Computed values

crystal, space group, method, bulk modulus [GPa]
ordered Hg0.25Zn0.75Se0.5Te0.5, R3m, Stillinger-Weber (force field), 66
copper silver gallium selenide CuAgGa2Se4, I-4, r²SCAN, 64
Ta-Cr-Ru compound Ta2CrRu, P4/mmm, HSE06, 265
potassium tin hydride KSnH, Ama2, LDA, 19
strontium aluminum oxide Sr3Al2O6, I4/mmm, GGA-PBEsol, 131
K5CuO2Te, P4/mmm, GGA-PBEsol, 25
ordered Al0.25Ga0.75SeF, P3m1, r²SCAN+D3(BJ), 33
Nb-Mo compound NbMo3, Fm-3m, GGA-PBEsol, 256
In3TeSeS, P3m1, GGA-PBEsol, 53
ordered Na2CdSTe0.5Se0.5, Cm, GGA-PBEsol, 29
aluminum tin selenide Al2SnSe, I-42d, LDA, 54
calcium indium sulfide CaIn2S4, Cccm, PET-OMat-S (machine-learned potential), 35
CsIrTe2, P63/mmc, GGA-PBEsol, 49
titanium tantalum gallium nitride Ti3TaGa2N2, P3m1, GGA-PBEsol, 184
ordered Ba0.5Sr0.5PbO2, P4/mmm, SevenNet-l3i5 (machine-learned potential), 73
Rb4ZnP2, R-3m, GGA-PBEsol, 16
yttrium ruthenium gallium carbide YRu2Ga2C, P4/mmm, PET-OMat-S (machine-learned potential), 156
La2ZnNiSb2, P-6m2, GGA-PBEsol, 79
strontium tin telluride SrSn2Te3, P-3m1, GGA-PBEsol, 42
Ca-Ag-Ga compound Ca2Ag3Ga, Cm, GGA-PBEsol, 59
Ni-Al-Sn compound NiAl4Sn, P4/mmm, PET-OMat-S (machine-learned potential), 71
Ti-Cd-In compound Ti10CdIn, C2/m, PET-OMat-S (machine-learned potential), 95
TiVAlN, P-6m2, PET-MAD-S 1.6 (machine-learned potential), 151
hafnium vanadium carbide Hf2VC, P63/mmc, PET-OMat-S (machine-learned potential), 115